We ran r²SCAN+rVV10 on BCl3 adsorbed on bare TaC(100) (coverage 0.78 per nm², intact) (remark: this method missed its lab check) and found that its adsorption energy (negative if bound) is -2.24 eV. When CH3 adsorbed on Al-terminated RuAl(100) precovered with 6.5 CH3 per nm² (1.07 nm² cell) is calculated with r²SCAN+rVV10//rev-vdW-DF2 (remark: the same calculation in rev-vdW-DF2 missed its lab check on clean surfaces; the layer rearranges into a higher form than its reference, and a lower one may exist), the adsorption energy (negative if bound) is -1.65 eV and the change in adsorption energy from the clean surface (positive if weaker) is 0.47 eV.